Computed values

Crystal  Symmetry  Theory  Remark  Energy of mixing from MnPt3O6 and MnPd3O6 in the Cmmm structure [meV/atom]  Poisson's ratio (Hill average)  Longitudinal speed of sound in a polycrystal [km/s]  Transverse speed of sound in a polycrystal [km/s]  Elastic Debye temperature [K]
manganese palladium platinum oxide (MnPdPt2O6)  Cmmm  PBEsol  not the ground state  -20.06  0.363  5.578  2.588  387.9